Simulation summary

Calculations on Se on P's site at the intrinsic stacking fault on (111) in GaP (gallium phosphide) [#216] (charge state +1, relative to its bulk site on the lower-energy side of the polar fault) with HSE06 on r²SCAN geometries (VASP) (remark: not checked against measurements; uncertain by about 0.005 eV from the potential step across the fault) yield a relative defect energy ΔE at a hexagonal (h) site 0.4 Å from the fault mid-plane towards the anion-polar face of -0.019 eV and an E_site at d = 2.8 Å from the fault center (cation-face side, hexagonal layer) of -0.019 eV.
Calculations on S on N's site at the intrinsic stacking fault on (111) in AlN (aluminum nitride) [#216] (charge state +1, relative to its bulk site on the lower-energy side of the polar fault) with PBEsol on rescaled r²SCAN geometries (VASP) (remark: not checked against measurements; uncertain by about 0.02 eV from the potential step across the fault) yield a relative defect energy ΔE at a hexagonal (h) site 0.3 Å from the fault mid-plane towards the anion-polar face of 0.481 eV, an E_site at d = 2.2 Å from the fault center (cation-face side, hexagonal layer) of 0.143 eV and a site energy at 4.7 Å from the fault center toward the cation face (cubic stacking) of -0.072 eV.
Calculations on Pb on Au's site at the intrinsic stacking fault on (111) in Au [Fm-3m] (relative to its site in the bulk) with PBEsol on rescaled r²SCAN geometries (VASP) (remark: not checked against measurements) yield a site energy ΔE in a hexagonal (ABA) stacking environment, 1.2 Å from the central plane of the planar defect of -0.132 eV and an E_seg (cubic stacking, 3.6 Å from the fault midplane) of -0.061 eV.
Calculations on Al on Sc's site at the coherent twin boundary on (111) in Al3Sc (scandium trialuminide) [#221] (mirror-related twin domains, vs. its bulk position) with r²SCAN (VASP) (remark: not checked against measurements) yield a relative energy of the site adjacent to 12 aluminum atoms at a distance of 0.0 Å from the middle of the fault of -0.156 eV, a relative energy of the site adjacent to 12 aluminum atoms at a distance of 2.3 Å from the middle of the fault of -0.156 eV and a relative energy of the site adjacent to 12 aluminum atoms at a distance of 4.7 Å from the middle of the fault of 0.014 eV.
Calculations on N on As's site at the antiphase boundary on (110) in GaAs (gallium arsenide) [#216] (after lateral translation from the ideal structure, q = 0, ΔE = E(defect at fault) − E(defect in bulk)) with r²SCAN (VASP) (remark: not checked against measurements; the reference site may not be converged) yield an E_seg (1.1 Å from the fault midplane, coordinated by 1 As + 3 Ga) of 0.384 eV, a relative energy of the site adjacent to 4 gallium atoms at a distance of 3.0 Å from the middle of the fault of -0.190 eV, a relative energy of the site adjacent to 4 gallium atoms at a distance of 5.0 Å from the middle of the fault of -0.004 eV and a relative energy of the site adjacent to 4 gallium atoms at a distance of 7.0 Å from the middle of the fault of -0.083 eV.
With RPBE on rescaled r²SCAN geometries (VASP), we obtain for Pb on Ag's site at the intrinsic stacking fault on (111) in Ag (silver) [#225] (relative to the bulk site) (remark: not checked against measurements) a site energy ΔE in a hexagonal (ABA) stacking environment, 1.2 Å from the central plane of the planar defect of -0.021 eV and an E_seg (cubic stacking, 3.6 Å from the fault midplane) of -0.003 eV.
Calculations on Sn on Si's site at the extrinsic stacking fault on (111) in Si (silicon) [#227] (0 charge state, referenced to the corresponding site in the bulk) with PBEsol on rescaled r²SCAN geometries (VASP) (remark: not checked against measurements) yield an E_seg (cubic stacking, 1.2 Å from the fault midplane) of -0.009 eV, a site energy ΔE in a hexagonal (ABA) stacking environment, 2.0 Å from the central plane of the planar defect of -0.046 eV and a site energy ΔE in a hexagonal (ABA) stacking environment, 4.3 Å from the central plane of the planar defect of -0.048 eV.
With PBEsol on rescaled r²SCAN geometries (VASP), we obtain for Be on Ga's site at the antiphase boundary on (110) in GaSb (gallium antimonide) [#216] (-1 charge state, referenced to the corresponding site in the bulk) (remark: not checked against measurements) an E_seg (1.0 Å from the fault midplane, coordinated by 1 Ga + 3 Sb) of 0.165 eV and a relative energy of the site adjacent to 4 antimony atoms at a distance of 3.3 Å from the middle of the fault of -0.013 eV.
Calculations on Bi on Ge's site at the intrinsic stacking fault on (111) in Ge (germanium) [#227] (+1 charge state, referenced to the corresponding site in the bulk) with PBEsol on rescaled r²SCAN geometries (VASP) (remark: not checked against measurements) yield a site energy ΔE in a hexagonal (ABA) stacking environment, 0.4 Å from the central plane of the planar defect of -0.072 eV and a site energy ΔE in a hexagonal (ABA) stacking environment, 2.9 Å from the central plane of the planar defect of -0.053 eV.
Calculations on Ti on Si's site at the double Shockley stacking fault (6,2) on (0001) in SiC (silicon carbide) [#186] (4H, Zhdanov notation read toward the Si face, charge state 0, relative to the same defect on the bulk cubic site) with r²SCAN (VASP) (remark: not checked against measurements) yield a site energy at 0.9 Å from the fault center toward the anion face (cubic stacking) of 0.089 eV, a site energy at 1.6 Å from the fault center toward the cation face (cubic stacking) of 0.088 eV, a site energy at 3.5 Å from the fault center toward the anion face (cubic stacking) of 0.099 eV, a site energy at 4.1 Å from the fault center toward the cation face (cubic stacking) of 0.085 eV and a relative defect energy ΔE at a hexagonal (h) site 13.5 Å from the fault mid-plane towards the anion-polar face of 0.110 eV.
Calculations on Ca on In's site at the intrinsic stacking fault on (111) in InSb [F-43m] (charge -1, relative to its site in the bulk on the polar fault's lower-energy side) with r²SCAN (VASP) (remark: not checked against measurements; uncertain by about 0.005 eV from the potential step across the fault) yield an E_site at d = 0.5 Å from the fault center (cation-face side, hexagonal layer) of -0.087 eV, a relative defect energy ΔE at a hexagonal (h) site 3.3 Å from the fault mid-plane towards the anion-polar face of -0.058 eV, a site energy at 4.3 Å from the fault center toward the cation face (cubic stacking) of -0.039 eV and a site energy at 7.1 Å from the fault center toward the anion face (cubic stacking) of 0.009 eV.
Calculations on Te on Al's site at the intrinsic stacking fault on (111) in Al (aluminum) [#225] (relative to the bulk site) with PBEsol on rescaled r²SCAN geometries (VASP) (remark: not checked against measurements) yield a site energy ΔE in a hexagonal (ABA) stacking environment, 1.2 Å from the central plane of the planar defect of -0.162 eV and an E_seg (cubic stacking, 3.5 Å from the fault midplane) of -0.032 eV.
Calculations on C on Al's site at the intrinsic stacking fault on (111) in AlSb (aluminum antimonide) [#216] (charge state +1, relative to its bulk site on the lower-energy side of the polar fault) with HSE06 on r²SCAN geometries (VASP) (remark: not checked against measurements; uncertain by about 0.005 eV from the potential step across the fault) yield an E_site at d = 0.5 Å from the fault center (cation-face side, hexagonal layer) of 0.007 eV, a relative defect energy ΔE at a hexagonal (h) site 3.1 Å from the fault mid-plane towards the anion-polar face of 0.045 eV and a site energy at 4.0 Å from the fault center toward the cation face (cubic stacking) of -0.020 eV.
With PBEsol on rescaled r²SCAN geometries (VASP), we obtain for the Ru vacancy at the intrinsic stacking fault on (111) in Ru (ruthenium) [#225] (relative to the bulk site) (remark: not checked against measurements) a site energy ΔE in a hexagonal (ABA) stacking environment, 1.1 Å from the central plane of the planar defect of 0.044 eV, an E_seg (cubic stacking, 3.2 Å from the fault midplane) of -0.045 eV and an E_seg (cubic stacking, 5.4 Å from the fault midplane) of -0.088 eV.
With r²SCAN (VASP), we obtain for Be on In's site at the intrinsic stacking fault on (111) in InAs [F-43m] (charge -1, relative to its site in the bulk on the polar fault's lower-energy side) (remark: not checked against measurements; uncertain by about 0.005 eV from the potential step across the fault) an E_site at d = 0.4 Å from the fault center (cation-face side, hexagonal layer) of 0.056 eV, a relative defect energy ΔE at a hexagonal (h) site 3.1 Å from the fault mid-plane towards the anion-polar face of 0.040 eV, a site energy at 4.0 Å from the fault center toward the cation face (cubic stacking) of 0.031 eV and a site energy at 11.1 Å from the fault center toward the cation face (cubic stacking) of 0.028 eV.
With PBEsol on rescaled r²SCAN geometries (VASP), we obtain for Mg on In's site at the coherent twin boundary on (111) in InP (indium phosphide) [#216] (rotation twin, q = -1, ΔE = E(defect at twin) − E(defect in bulk on the polar fault's lower-energy side)) (remark: not checked against measurements; uncertain by about 0.005 eV from the potential step across the fault) a relative defect energy ΔE at a hexagonal (h) site 1.3 Å from the fault mid-plane towards the anion-polar face of 0.000 eV, a site energy at 2.1 Å from the fault center toward the cation face (cubic stacking) of 0.012 eV and a site energy at 4.7 Å from the fault center toward the anion face (cubic stacking) of -0.002 eV.